DFT results

Crystal	Space group	Case	Theory	Remark	Result	observed
BiGaO4	Cmmm, no. 65	applied [100]–[001] shear of +2.25%	GGA-PBEsol	without LO-TO splitting	top zone-centre optical mode 675 cm^-1	-
Cu3Ni	P63/mmc, no. 194	-	GGA-PBEsol	-	ρ(300 K) 3.4 μΩ cm	Cu0.75Ni0.25 (alloy, Fm-3m): resistivity = 30.6 μΩ cm (polycrystal, 293 K, annealed, nominal composition)